DFT results

K3 O1 Rb3 Te2 in Fmm2 | MACE-MPA-0 (machine-learned potential) | formation energy from the elements -1.0 eV per atom
ordered Mg0.25Cd0.25Zn0.5S in P-42m, under biaxial strain of -2% in the (001) plane | DD-r2SCANH | calculated minimum direct band gap 3.813 eV